Simulation summary

Within PBEsol + Landauer transport, Co guest atoms at the symmetric (11-23)[1-100] tilt boundary of hcp Ru (substitutional at Ru site, 3.63 solute atoms/nm²) (remark: the same calculation in r2SCAN missed its lab check on pure metals' clean boundaries; the solute changed the boundary's structure; what a magnetic solute adds depends strongly on the functional; the functionals differ on the solute's moment; may not be converged) is found to have a specific resistance of one spin channel alone (spin up) of 1.24 fΩ m² and a specific resistance of one spin channel alone (spin down) of 1.28 fΩ m².
A C atom (in C2H6N; bonded to 3 H and N) of the adsorbed product of the step SiMe3(NMe2) → SiMe3* + NMe2* on clean h-La2O3(0001) surface (0.83 nm⁻² coverage) was studied in r2SCAN+rVV10 (remark: the product may have lower forms), where its bond length C-H equals 1.10 Å, its bond length C-N equals 1.45 Å and its height above the adsorbate-free surface's top heavy atom equals 2.3 Å.
Within r2SCAN-D4//ωB97X-D3(BJ), the gas-phase dissociative electron attachment e⁻ + Ta(NtBu)(OH)3 → Ta(NtBu)(OH)2⁻ + OH (remark: not checked against measurements) is found to have a thermochemical threshold energy at 0 K of 4.64 eV.
The 11 non-hydroxyl O atoms (those within 4 Å of the defect) at interstitial H (charge -1; as a hydroxyl; nearest metals Zn at 2.3 Å, Zn at 2.4 Å, Ga at 2.7 Å, Zn at 2.7 Å and Ga at 2.7 Å) in amorphous mixed oxide of indium, gallium and zinc in the atomic proportions 2:2:1 was studied in r2SCAN meta-GGA (remark: not checked against measurements; a learned potential made the glass; the structure isn't a minimum in HSE06; metals trap two of the electrons, and in HSE06 such forms are almost never as stable as charge +1; without the cell's charged background, about 0.2 eV higher per unit of positive charge), where its mean initial-state O 1s binding-energy shift (relative to the same atoms without the defect) equals -0.01 eV.
Within transition-state theory on HSE06-D3(BJ)//r2SCAN+rVV10, SiHCl3 adsorbed on a-Si2N2O with mixed termination (1.7 NH2 + 3.4 OH + 3.4 NH per nm²) (lateral cell area: 1.18 nm²) (remark: not checked against measurements; includes a surface proton's move; one patch of a glass that a learned potential made; the slab has a lower form) is found to have a log10 of the rate constant of molecular desorption in s⁻¹ (150 °C) of 11.5 and a log10 of the rate constant of molecular desorption in s⁻¹ (250 °C) of 12.8.
An O atom (bonded to 1 In, 1 Ga and 2 Zn; 3.26 Å from the defect) at an O vacancy holding one H (charge +1; as H on metal; the missing O was bonded to 2 In, 1 Ga and 1 Zn; nearest metals Ga at 2.0 Å, In at 2.3 Å, Zn at 2.3 Å, In at 2.4 Å and Zn at 3.3 Å) in amorphous InGaZnO4 was studied in r2SCAN meta-GGA (remark: not checked against measurements; a learned potential made the glass; without the cell's charged background, about 0.2 eV higher per unit of positive charge; with the core hole its sign may differ), where its initial-state O 1s binding-energy shift (relative to its element's mean in the defect-free film) equals 0.98 eV and its initial-state O 1s binding-energy shift (relative to the same atom without the defect) equals 0.34 eV.
Li adatom on a free-standing 1H-WSe2 monolayer containing a single top-layer Se vacancy was studied in RPBE on r2SCAN+rVV10 geometries (remark: the same calculation in r2SCAN+rVV10 missed its lab check; the path crosses beside the opening), where its energy relative to the free atom (at the transition state for passing through) equals 1.86 eV and its energy relative to an adatom on the pristine sheet (at the transition state for passing through) equals 2.55 eV.
Within HSE06 on r2SCAN+rVV10 geometries, tin-doped HfO2, orthorhombic, space group Pbcn (No. 60), 6.25% cation-site doping (zero pressure, one Hf30Sn2O64 SQS) (remark: not checked against measurements) is found to have a highest filled level relative to the polar Pca21 phase's (aligned at the anions) of -0.38 eV and a lowest empty level relative to the polar Pca21 phase's (aligned at the anions) of 0.14 eV.
BCl* dissociation to B* and Cl* on the Ni(111) surface was studied in harmonic transition-state theory on rev-vdW-DF2 (remark: this method missed its lab check on barriers), where its log10 of the forward rate constant in s⁻¹ (200 °C) equals -0.5, its log10 of the forward rate constant in s⁻¹ (300 °C) equals 1.7, its log10 of the forward rate constant in s⁻¹ (400 °C) equals 3.3 and its log10 of the backward rate constant in s⁻¹ (300 °C, per site at unit coverages) equals 6.4.
Within optB88-vdW//rev-vdW-DF2, the reaction of adsorbed Ti(CH3)Cl3 with adsorbed AlI2 to give adsorbed Ti(CH3)Cl2 and adsorbed AlClI2 on Al-terminated γ-TiAl(110) (remark: the same calculation in rev-vdW-DF2 missed its lab check) is found to have an activation barrier from the separately adsorbed reactants of 0.43 eV.
Within DFT-LDA, polar orthorhombic (Pca21) HfO2 with Sc on 6.25% of the cation sites and W on 3.12% of the cation sites (zero pressure, one Hf29Sc2WO64 SQS) is found to have a mean static permittivity (at fixed strain) of 21.8, a static permittivity along the long axis a (at fixed strain) of 19.5, a static permittivity along b (at fixed strain) of 24.1 and a static permittivity along the polar axis c (at fixed strain) of 21.8.
Within PBE0-D3(BJ), gaseous Sn(NCO)4 is found to have a dipole moment of 0.53 D, a HOMO energy of -9.36 eV, a computed HOMO-LUMO gap of 6.92 eV, a zero-point energy of 140.8 kJ/mol, a standard entropy at 298 K of 539 J/(mol K) and a harmonic wavenumber of the strongest infrared band of 2338 cm-1.